Computed values

compound	space group	method	magnetic moment per atom [Bohr magnetons per atom]
SnAlF5	C2/c, no. 15	r2SCAN meta-GGA	0.00